Calculated properties

GGA-PBEsol run on α-cristobalite SiO2(101) with 4.9 single silanols per nm², band of the Si-O stretch of OH bonded to Hf and Si (mixed with the Si-O stretch of OH bonded to Ga and Si; one mode per cell) at the reacting site after the step Ga-O-H* + HfCl4 → Ga-O-HfCl3* + HCl (earlier: GaMe3 binds at O-H and loses Me as CH4, then H2O replaces the grafted group's Me with OH, releasing CH4 (twice)), 1.6 nm² cell (remark: such values missed their lab check in r2SCAN+rVV10; another conformer than in r2SCAN+rVV10; the product may have lower forms) finished: ν̃_harm = 827 cm-1